DFT results

Si(100)-(2×1), with one OH and one H on each dimer, and every OH on the same side of the row, recoil ejection of H from the surface, single recoil event of 5.482 eV, outermost H knocked outward at 0° to the surface normal, 1 H-O bond to the substrate, 1.18 nm² supercell at 0 K by r2SCAN molecular dynamics => maximum force opposing ejection of the H atom 5.36 eV/Å, height gained by the hydrogen atom at the force maximum 0.62 Å, polar angle of the outgoing velocity as the H comes free 60 °, kinetic energy of H parallel to the surface at the moment of escape 0.53 eV, slab kinetic energy as the H atom clears the surface 0.28 eV, max. displacement in the slab as the H gets clear 0.24 Å